K$_{4}$Mn$_{3}$Cl$_{10}$ (I4/mmm) by HSE06 hybrid DFT → calculated min. direct gap 5.59 eV
C$_{6}$H$_{9}$BBr$_{3}$P (P2$_{1}$/c) by HSE06 hybrid DFT → calculated min. direct gap 5.01 eV, calculated SOC-corrected band gap 4.96 eV
AgBeCl3 (P21/c) by HSE06 hybrid DFT → calculated min. direct gap 4.75 eV, calculated SOC-corrected band gap 4.68 eV
Tl3ZnBr5 (I4/mcm) by HSE06 hybrid DFT → calculated min. direct gap 3.69 eV, calculated SOC-corrected band gap 3.36 eV, calculated lowest direct energy gap with spin–orbit effects 3.36 eV